- tetragonal BaTiO3: HSE06 computed minimum direct band gap 3.89 eV, computed band gap including spin-orbit coupling 3.37 eV, density 6.00 g/cm3, ΔE vs. competing phases -26 meV per atom; vs measured: smallest direct gap 3.05 eV (298 K, optical absorption), band gap 3.3 eV (tetragonal), density 5.9 g/cm³ (single crystal, given as specific gravity)